RPBE//r2SCAN+rVV10 gives the reaction O-H* + O-NbCl4* → (O)2NbCl3* + HCl (later ligand exchange; following O-H* + NbCl5 → O-NbCl4* + HCl; the grafted Nb is bonded to one O and one OH of the surface) on a-SiO2 surface, OH coverage 4.1 nm⁻² (1.45 nm² slab cell) (remark: r2SCAN+rVV10 missed its lab check on barriers; a higher saddle may lie on the way; one patch of a glass that a learned potential made) an activation energy of 0.50 eV, a backward barrier from the adsorbed products of 0.26 eV and an effective energy barrier including the desorption step (largest climb from any state to any later state) of 0.50 eV.